First-principles data

Compound	Symmetry	Case	Functional	Remark	Result
OH-terminated amorphous InGaZnO4 (6.9 OH nm⁻²)	-	I atom (bonded to Si; accepting an H bond from O) of intact adsorbed SiH2I2, coverage 0.86 per nm²	HSE06 ΔSCF on r²SCAN+rVV10 geometries	its lab check passed, but had no case like this; one small patch, and a learned potential made the glass; the surface is metastable, as it has a lower form; at best metastable, as a reacted form is lower	core-level I 3d5/2 binding energy (from the vacuum level of the adsorbate-free surface, calibrated to one measured line) 625.47 eV
the reaction cyclo[CCCHCHCH]* → CCHCHCHC* on Si-terminated NiSi2(111)	-	-	rev-vdW-DF2	this method missed its lab check	activation barrier from the adsorbed reactant 2.63 eV
H-terminated Si(111) with one H per top-layer Si atom	-	etch step (*Si)SiCl3 + HF(g) → *SiH + SiCl3F(g) (HF breaking the last Si-Si back bond), 1.15 nm² cell	HSE06-D3(BJ)//r²SCAN+rVV10	not checked against measurements	adsorption energy before reaction (negative if bound) -0.18 eV; reaction energy (from the separated reactants to the separated products) -0.62 eV; reaction energy (from the separated reactants to the adsorbed products, before desorption) -0.85 eV; desorption energy of the gaseous product 0.23 eV
an isolated pair of neutral F and Cs atoms	-	lowest electronic state found, relative to the separate atoms	scalar-relativistic PBE0	not checked against measurements	interaction energy (1.1 Å apart) 45.73 eV; interaction energy (1.2 Å apart) 26.94 eV; interaction energy (1.3 Å apart) 15.51 eV; interaction energy (1.4 Å apart) 8.392 eV; interaction energy (1.5 Å apart) 3.786 eV; interaction energy (1.6 Å apart) 0.695 eV
monoclinic HfO2	P21/c	interstitial Pd	r²SCAN	the spin is unsure; a lower state may be missing	unpaired electrons (charge +2) 0.0; unpaired electrons (charge +1) 1; unpaired electrons (charge 0) 0.0; unpaired electrons (charge -2) 0.0; local moment on the Pd atom (charge +1, in its PAW sphere) 0.65 μB
bare, unpassivated (110) RuAl	-	O atom (in CO; bonded to C) of reacted Co(CO)3(NO) (split into C2CoNO3 (on Al and Ru) and CO (on Ru)), coverage 1.00 per nm²	PBEsol ΔSCF on r²SCAN+rVV10 geometries	its lab check passed, but had no case like this; other products may be lower	core-level O 1s binding energy (from the Fermi level, calibrated to one measured line) 531.78 eV
NHN* → NH* + N* on Ru(10-15)	-	-	harmonic transition-state theory on r²SCAN+rVV10//rev-vdW-DF2	the same calculation in rev-vdW-DF2 missed its lab check on barriers	log10 of the forward rate constant in s⁻¹ (200 °C) 10.0; log10 of the forward rate constant in s⁻¹ (300 °C) 10.5; log10 of the forward rate constant in s⁻¹ (400 °C) 10.9; log10 of the backward rate constant in s⁻¹ (300 °C, per site at unit coverages) -1.4
gas-phase reaction Sb(OMe)3 → SbH(OMe)2 + HCHO	-	-	PBE0-D3(BJ)	not checked against measurements	activation enthalpy at 298 K (one step) 182.3 kJ/mol; activation entropy at 298 K and 1 bar (one step) -9 J/(mol K)
amorphous In-Ga-Zn-O (In:Ga:Zn = 2:1:1)	-	In atom (bonded to 6 O; 3.80 Å from the defect) at an O vacancy holding one H (charge +1; as H on metal; the missing O was bonded to 1 In and 2 Ga; nearest metals Ga at 1.8 Å, In at 2.0 Å, Ga at 2.7 Å, Zn at 3.2 Å and In at 3.3 Å)	HSE06 on r²SCAN geometries	such values missed their lab check, which had only other elements; a learned potential made the glass	quadrupole coupling C_Q of ¹¹⁵In -113 MHz
Cu	No. 225	pair of substitutional chlorine (replacing copper) and interstitial oxygen atoms, 108-site supercell	PBEsol on rescaled r²SCAN geometries	not checked against measurements; only an order of magnitude, with no vibrational entropy	log10 of the equilibrium pairing constant (the pairs' concentration over the product of the lone atoms', all per host atom, in dilute solution at 100 °C) 7.2; log10 of the equilibrium pairing constant (the pairs' concentration over the product of the lone atoms', all per host atom, in dilute solution at 400 °C) 4.4
4H-SiC(0001) that is otherwise covered with H	-	reaction CH3* → CH3(g) (desorption of a radical) at a surface Si atom, a neighbouring Si bears H, 0.98 nm² cell	r²SCAN+rVV10	-	length of the Si-C bond before it breaks 1.87 Å
amorphous In2O3	-	O atom (neighbours In at 2.09 Å (which has 6 O), In at 2.09 Å (5 O), In at 2.23 Å (5 O); 3.59 Å from the defect) at an O vacancy (charge +2; the missing O was bonded to 3 In; nearest metals In at 2.5 Å, In at 2.9 Å, In at 3.2 Å, In at 3.6 Å and In at 3.8 Å)	r²SCAN with a full core hole	such values missed their lab check; a learned potential made the glass; includes a lasting rearrangement of the glass	shift of the onset of the O K-edge absorption (relative to the same atom without the defect) 0.04 eV; shift of the centroid of the O K-edge absorption (relative to the same atom without the defect) 0.10 eV
amorphous HfF4 model	-	reaction HfCl4* → Hf vacancy + HfCl4(g) at a top Hf atom (originally bonded to 6 F), 1.39 nm² cell	r²SCAN+rVV10	not checked against measurements; a state may be metastable; one site of one small amorphous model	desorption energy of the etch product 2.08 eV
gas-phase reaction HfCpCl3 + B(OH)(OSiH3)2 → Hf(OB(OSiH3)2)Cl3 + CpH	-	second reactant: a molecular model of boron's hydroxyl; surface modeled: silica	ωB97M-V//ωB97X-D3(BJ)	not checked against measurements	reaction enthalpy at 298 K 29.0 kJ/mol; Gibbs energy of reaction at 100 °C and 1 bar 29.1 kJ/mol; Gibbs energy of reaction at 200 °C and 1 bar 30.1 kJ/mol; Gibbs energy of reaction at 300 °C and 1 bar 31.2 kJ/mol; Gibbs energy of reaction at 400 °C and 1 bar 32.5 kJ/mol
amorphous In-Ga-Zn-O (In:Ga:Zn = 3:1:2)	-	O atom (bonded to 2 In and 1 Ga; 3.31 Å from the defect) at an O vacancy holding one H (charge +1; as H on metal; the missing O was bonded to 1 In and 3 Zn; nearest metals Zn at 2.0 Å, In at 2.1 Å, Zn at 2.4 Å, Zn at 2.5 Å and Zn at 3.4 Å)	HSE06 on r²SCAN geometries	such values missed their lab check; a learned potential made the glass	quadrupole coupling C_Q of ¹⁷O 5.09 MHz
adsorbed CH2 on amorphous SiO2 at an OH coverage of 4.1 groups per nm²	-	coverage 0.69 per nm², intact	HSE06-D3//r²SCAN+rVV10	the same calculation in r2SCAN+rVV10 missed its lab check; one small patch, and a learned potential made the glass; the surface is metastable, as it has a lower form; at best metastable, as a reacted form is lower in r2SCAN+rVV10	adsorption energy (negative if bound) -0.19 eV